DFT results

With DFT (r2SCAN), we obtain for Ta2Ti3NbMo10 (#38) a mean interatomic distance between titanium and its 8 nearest neighbouring atoms of 2.757 Å.
Calculations on Ti4VAl (#38) with DFT (r2SCAN) yield a mean interatomic distance between titanium and its 8 nearest neighbouring atoms of 2.806 Å.